First-principles data

Task: estimate the phonons alone in r²SCAN, at 300 K result for ScSn (I4₁/amd, no. 141).
Answer: mean free path of electrons at 300 K in r2SCAN 14.8 nm

Task: estimate the phonons alone in r²SCAN, at 300 K result for Ti₂MnBe (Fm-3m, no. 225).
Answer: mean free path of electrons at 300 K in r2SCAN 6.3 nm

Q: What does phonons alone in r²SCAN, at 300 K give for NiAs-type PtPb?
A: The mean free path of electrons at 300 K in r2SCAN is 7.3 nm.

Q: What does phonons alone in r²SCAN, at 300 K give for SrMg₂Ag₂ (I4/mmm, no. 139)?
A: The mean free path of electrons at 300 K in r2SCAN is 14.2 nm.

Q: What does phonons alone in r²SCAN, at 300 K give for B11 TiAg?
A: The mean free path of electrons at 300 K in r2SCAN is 19.1 nm.

Task: estimate the phonons alone in r²SCAN, at 300 K result for CaPtN (P4₂/mmc, no. 131).
Answer: mean free path of electrons at 300 K in r2SCAN 30.5 nm

Task: estimate the phonons alone in r²SCAN, at 300 K result for SrZnSi (P-6m2, no. 187).
Answer: mean free path of electrons at 300 K in r2SCAN 7.1 nm

Q: What does phonons alone in r²SCAN, at 300 K give for NaPd₂ (Fd-3m, no. 227)?
A: The mean free path of electrons at 300 K in r2SCAN is 13.5 nm.

Task: estimate the phonons alone in r²SCAN, at 300 K result for SrZnAl2Si (I4mm).
Answer: mean free path of electrons at 300 K in r2SCAN 8.6 nm

Task: estimate the phonons alone in r²SCAN, at 300 K result for HfCuSiP (P4/nmm, no. 129).
Answer: mean free path of electrons at 300 K in r2SCAN 21.6 nm

Q: What does phonons alone in r²SCAN, at 300 K give for LaGaSi (I4₁md, no. 109)?
A: The mean free path of electrons at 300 K in r2SCAN is 8.0 nm.

Q: What does phonons alone in r²SCAN, at 300 K give for MgIr₄Al₃ (Cmmm, no. 65)?
A: The mean free path of electrons at 300 K in r2SCAN is 104.3 nm.

Task: estimate the phonons alone in r²SCAN, at 300 K result for half-Heusler MgCuBi (F-43m).
Answer: mean free path of electrons at 300 K in r2SCAN 20.9 nm

Task: estimate the phonons alone in r²SCAN, at 300 K result for MgPd₂Sn (Fm-3m, no. 225).
Answer: mean free path of electrons at 300 K in r2SCAN 10.8 nm

Task: estimate the phonons alone in r²SCAN, at 300 K result for NiZnSb (F-43m, no. 216).
Answer: mean free path of electrons at 300 K in r2SCAN 13.3 nm

Q: What does phonons alone in r²SCAN, at 300 K give for CeOsPN (P4/nmm)?
A: The mean free path of electrons at 300 K in r2SCAN is 9.7 nm.

Q: What does phonons alone in r²SCAN, at 300 K give for MgZrGa₂ (P4/mmm, no. 123)?
A: The mean free path of electrons at 300 K in r2SCAN is 17.0 nm.

Q: What does phonons alone in r²SCAN, at 300 K give for CsPd₅TlTe₂ (P4/mmm, no. 123)?
A: The mean free path of electrons at 300 K in r2SCAN is 8.0 nm.

Task: estimate the phonons alone in r²SCAN, at 300 K result for C15 LaPt2 (Fd-3m).
Answer: mean free path of electrons at 300 K in r2SCAN 9.7 nm

Q: What does phonons alone in r²SCAN, at 300 K give for Li2LaCu2Si2 (R-3m)?
A: The mean free path of electrons at 300 K in r2SCAN is 11.7 nm.

Q: What does phonons alone in r²SCAN, at 300 K give for LiRu₃Al₄ (P4/mmm, no. 123)?
A: The mean free path of electrons at 300 K in r2SCAN is 8.5 nm.

Q: What does phonons alone in r²SCAN, at 300 K give for Pt2Be2Si (P3m1)?
A: The mean free path of electrons at 300 K in r2SCAN is 7.7 nm.

Q: What does phonons alone in r²SCAN, at 300 K give for Li₂Al₃Sn (P4/mmm, no. 123)?
A: The mean free path of electrons at 300 K in r2SCAN is 10.6 nm.

Q: What does phonons alone in r²SCAN, at 300 K give for Li2SnGe (I4/mmm)?
A: The mean free path of electrons at 300 K in r2SCAN is 9.4 nm.

Q: What does phonons alone in r²SCAN, at 300 K give for δ-AuSn (P6₃/mmc, no. 194)?
A: The mean free path of electrons at 300 K in r2SCAN is 9.7 nm.

Q: What does phonons alone in r²SCAN, at 300 K give for Ca₃PdPt₂Cd₃ (P-62m, no. 189)?
A: The mean free path of electrons at 300 K in r2SCAN is 17.7 nm.

Q: What does phonons alone in r²SCAN, at 300 K give for Ta2AuC (P63/mmc)?
A: The mean free path of electrons at 300 K in r2SCAN is 5.8 nm.

Task: estimate the phonons alone in r²SCAN, at 300 K result for HfCu₂Zn (Fm-3m, no. 225).
Answer: mean free path of electrons at 300 K in r2SCAN 8.5 nm

Task: estimate the phonons alone in r²SCAN, at 300 K result for MgPt (P4/mmm, no. 123).
Answer: mean free path of electrons at 300 K in r2SCAN 50.1 nm

Q: What does phonons alone in r²SCAN, at 300 K give for PdHg₄ (Im-3m, no. 229)?
A: The mean free path of electrons at 300 K in r2SCAN is 10.3 nm.

Task: estimate the phonons alone in r²SCAN, at 300 K result for Sc₂Mg₂HgCd₃ (R3m, no. 160).
Answer: mean free path of electrons at 300 K in r2SCAN 13.4 nm

Q: What does phonons alone in r²SCAN, at 300 K give for PdPtSn₂ (P-3m1, no. 164)?
A: The mean free path of electrons at 300 K in r2SCAN is 12.0 nm.